{"compound": "Fr3CsBr4Cl4", "space_group": "Amm2", "method": "r²SCAN", "orientationally averaged electronic relative permittivity εr,∞": 3.068, "directionally averaged long-wavelength refractive index": 1.752}
{"compound": "FrCs2K3Br6", "space_group": "C2/m", "method": "GGA-PBEsol", "orientationally averaged electronic relative permittivity εr,∞": 2.687, "directionally averaged long-wavelength refractive index": 1.639}
{"compound": "Lu2O2Se", "space_group": "P-3m1", "method": "r²SCAN+D3(BJ)", "orientationally averaged electronic relative permittivity εr,∞": 5.253, "directionally averaged long-wavelength refractive index": 2.292, "birefringence n∥ − n⊥ relative to the optic axis": -0.007}
{"compound": "Cd6HfO8", "space_group": "Fm-3m", "method": "r²SCAN", "remark": "doubtful", "orientationally averaged electronic relative permittivity εr,∞": 4.945, "directionally averaged long-wavelength refractive index": 2.224}